Calculated properties

r2SCAN+rVV10 gives the Cu(110) surface carrying 16.7 adsorbed nitrogen atoms per nm², with no termination before adsorption (0.72 nm² cell) (remark: a rebuilt layer, which a real surface needn't reach; from a provisional projection; the slab may be too thin) a mean N-Cu ICOHP (added N bonded to 5 Cu, with at least one of those over 0.6 Å above it) of -3.14 eV and a mean N-Cu bond order ICOBI (added N bonded to 5 Cu, with at least one of those over 0.6 Å above it) of 0.38.